DFT results

| compound | space group | system | functional | linear thermal expansion at 300 K in dynamics under a universal potential [10⁻⁶/K] |
|---|---|---|---|---|
| Mg2Ir5B2As | P4/mbm | temperature: 1600 | PET-MAD, by classical dynamics at 300 K | 12.5 |